DFT results

DD-PBE0 run on fluorine incorporated in place of oxygen in an amorphous oxide of In, Ga and Zn in the atomic ratio 1:3:2, O site, originally CN = 3 with r(O–Ga) = 1.82, 1.88 Å and r(O–Zn) = 1.94 Å (remark: a learned potential made the glass; not checked against measurements; one site in one model) finished: O vacancy filling energy relative to ½F2 (q = 0 empty, q = +1 filled, EF at the CBM, negative if exothermic) = -3.44 eV, O vacancy filling energy relative to ½F2 (q = +2 empty, q = +1 filled, EF at the CBM, negative if exothermic) = -5.77 eV
DD-PBE0 run on F_O defect in amorphous InGaZnO4 with a low mass density of 4.75 g cm⁻³, O site, originally CN = 3 with r(O–Ga) = 1.86, 1.89 Å and r(O–In) = 2.23 Å (remark: a learned potential made the glass; not checked against measurements; one site in one model) finished: O vacancy filling energy relative to ½F2 (q = 0 empty, q = +1 filled, EF at the CBM, negative if exothermic) = -4.05 eV, O vacancy filling energy relative to ½F2 (q = +2 empty, q = +1 filled, EF at the CBM, negative if exothermic) = -5.66 eV
DFT (r2SCAN) run on F on O's site in amorphous In-Zn oxide (In:Zn = 1:1), mean over sites (remark: a learned potential made the glass; not checked against measurements) finished: O vacancy filling energy relative to ½F2 (q = +2 empty, q = +1 filled, EF at the CBM, negative if exothermic) = -4.24 eV
DFT (r2SCAN) run on F on O's site in amorphous In-Zn oxide (In:Zn = 1:3), mean over sites (remark: a learned potential made the glass; not checked against measurements; the sites that gave a value needn't be typical) finished: O vacancy filling energy relative to ½F2 (q = 0 empty, q = +1 filled, EF at the CBM, negative if exothermic) = -4.93 eV, O vacancy filling energy relative to ½F2 (q = +2 empty, q = +1 filled, EF at the CBM, negative if exothermic) = -4.07 eV
DD-PBE0 run on Cl on O's site in amorphous In-Zn oxide (In:Zn = 2:1), at an O site originally bonded to In at 2.11 Å, In at 2.14 Å, In at 2.16 Å, Zn at 2.39 Å (remark: a learned potential made the glass; not checked against measurements; one site in one model) finished: O vacancy filling energy relative to ½Cl2 (q = 0 empty, q = +1 filled, EF at the CBM, negative if exothermic) = -1.99 eV, O vacancy filling energy relative to ½Cl2 (q = +2 empty, q = +1 filled, EF at the CBM, negative if exothermic) = -0.59 eV
HISS run on nitrogen incorporated in place of oxygen in an amorphous oxide of In, Ga and Zn in the atomic ratio 3:2:1, O site, originally CN = 3 with r(O–Ga) = 1.86, 1.95 Å and r(O–In) = 2.15 Å (remark: a learned potential made the glass; not checked against measurements, and a related check on crystals missed; one site in one model) finished: O vacancy filling energy relative to ½N2 (q = 0 empty, q = -1 filled, EF at the CBM, negative if exothermic) = -0.84 eV, O vacancy filling energy relative to ½N2 (q = +2 empty, q = -1 filled, EF at the CBM, negative if exothermic) = -0.57 eV
DD-PBE0 run on fluorine incorporated in place of oxygen in an amorphous oxide of In, Ga and Zn in the atomic ratio 3:1:1, where the host O had one 1.83 Å bond to Ga and two bonds to In of 2.07 and 2.20 Å (remark: a learned potential made the glass; not checked against measurements; one site in one model) finished: O vacancy filling energy relative to ½F2 (q = 0 empty, q = +1 filled, EF at the CBM, negative if exothermic) = -3.58 eV, O vacancy filling energy relative to ½F2 (q = +2 empty, q = +1 filled, EF at the CBM, negative if exothermic) = -4.41 eV
HISS run on chlorine incorporated in place of oxygen in an amorphous oxide of In, Ga and Zn in the atomic ratio 5:1:6, site: O, original bonds: O–In 2.14 Å, O–In 2.20 Å, O–In 2.21 Å (remark: a learned potential made the glass; not checked against measurements; one site in one model) finished: O vacancy filling energy relative to ½Cl2 (q = 0 empty, q = +1 filled, EF at the CBM, negative if exothermic) = -1.50 eV, O vacancy filling energy relative to ½Cl2 (q = +2 empty, q = +1 filled, EF at the CBM, negative if exothermic) = -1.71 eV